VASP (HSE06) run on CN/3C-SiC(111) (C face, ε = +1%) finished: ionisation potential = 11.9 eV, electron affinity = 9.74 eV
r2SCAN meta-GGA run on ZnGa2O4 (zinc gallium oxide) (R3m, rhombohedral) finished: energy of formation = -1.99 eV per atom
HSE06+D3 run on BrOTl3 (P6_3/mmc, hexagonal) finished: volume = 26.0 Å³ per atom
r2SCAN meta-GGA run on rock-salt strontium monosulfide (Fm-3m, cubic) finished: shear modulus = 35 GPa, Young's modulus = 86 GPa
r2SCAN meta-GGA run on lanthanum rhodium germanide LaRhGe (Pnma, orthorhombic), (101) slab finished: surface energy = 0.80 J/m²
r2SCAN+rVV10 run on barium titanium tin oxide Ba3Ti2SnO9 (P-3m1, trigonal) finished: net moment = 0.00 μB per atom
HSE06 hybrid DFT run on Cs3Cd2Cl7 (I4/mmm) finished: calculated least direct gap = 4.32 eV
PBEsol with the dimer method run on In recoil in InP finished: barrier against return = 0.483 eV
Our DFT code (r2SCAN) run on InAs with 47% GaAs, doped with 10^16.1 cm⁻³ Zn, grown at 500 °C with anion share 0.2 and 10^−1 bar of hydrogen, annealed at 400 °C (remark: an upper limit) finished: log10 of the compensating charge per cm³ = 12
r2SCAN meta-GGA run on Ac2(AsO3)(AsO4) (Pm) finished: volume = 14.8 Å³ per atom
r2SCAN meta-GGA run on intermetallic Li2MgPb(111) surface (Fm-3m, cubic) finished: work function = 3.12 eV
r2SCAN meta-GGA run on BH3Na (R-3m, rhombohedral) finished: calculated band gap = 4.86 eV
r2SCAN meta-GGA run on intermetallic Ti2NiPt5 (Pmm2, orthorhombic) finished: density = 16.09 g/cm³, cohesive energy = 6.13 eV/atom, states at Fermi level = 0.421 per eV per atom
Our DFT code (r2SCAN) run on as-grown Ge:Ga (Ga concentration 10^20.7 cm⁻³, growth at 720 °C) finished: log10 of the holes per cm³ = 20.70
VASP (PBEsol) run on H in Rh with 2000 ppm Ir at 150 °C and +0.75 GPa (remark: positive pressure is hydrostatic tension) finished: migration barrier = 0.549 eV, trap's binding energy = -0.00733 eV, log10 of the apparent D in m²/s = -12.84, log10 of the apparent Sieverts' constant in mol/(m³ Pa^½) = -1.20
DFT (PBE) run on intermetallic CeTa3 (Pm-3m, cubic) finished: volume = 20.8 Å³ per atom
r2SCAN+rVV10 run on YAsO3 (P21/c), (100) surface finished: semilocal ionisation energy = 5.09 eV, semilocal electron affinity = 2.19 eV
Our DFT code (PBEsol) run on Si host + 1 F + 3 Si + 1 H (q = +2, config. 421228) finished: energy from the start = 0.00 eV
r2SCAN meta-GGA run on CaGeNRu2 (Cmcm, orthorhombic) finished: density = 7.08 g/cm³, energy above competing phases = -2 meV/atom, cohesive energy = 5.21 eV/atom, states at Fermi level = 0.51 per eV per atom
spin-polarised PBE run on Fe Σ5(210) grain boundary co-doped with S and Y finished: boundary energy = -1.79 J/m², segregation energy = -1.93 eV per solute, segregation energy of the least bound solute = -1.84 eV, boundary expansion = 2.00 Å
r2SCAN meta-GGA run on neodymium nickel rhodium carbide Nd2NiRhC4 (Pmm2, orthorhombic) finished: density = 7.49 g/cm³, energy above competing phases = -10 meV/atom, states at Fermi level = 0.25 per eV per atom
DFT (PBEsol) run on intermetallic RhIn2 (Fddd, orthorhombic) finished: volume = 19.4 Å³ per atom
r2SCAN+rVV10 run on CsFe(CN)3 (Fm-3m) finished: density = 3.61 g/cm³, energy above competing phases = -2 meV/atom, cohesive energy = 5.65 eV/atom
r2SCAN+rVV10 run on sodium calcium arsenide NaCaAs (F-43m, cubic) finished: density = 2.80 g/cm³, energy above competing phases = -31 meV/atom, cohesive energy = 3.18 eV/atom